DFT results

crystal	space group	method	enthalpy of formation [eV/atom]
TiV2O7	No. 38	r2SCAN	-2.68
Rb3AlSb2	No. 72	r2SCAN+rVV10	-0.55